## zincblende GaSb, substitutional tin on the gallium site (SnGa), charge +1
r2SCAN results
d_Sn–Sb (4 nearest Sb): 2.81 angstrom
stretching force constant between tin and each of its 4 nearest antimony atoms: 5.7 eV/Å²

## AlSb (No. 216), substitutional tin on the aluminum site (SnAl), charge +1
HSE06 results
d_Sn–Sb (4 nearest Sb): 2.80 angstrom
stretching force constant between tin and each of its 4 nearest antimony atoms: 5.9 eV/Å²